DFT results

Bi8Ir7SbO32 [P1] | r²SCANh | E_f -1.00 eV atom⁻¹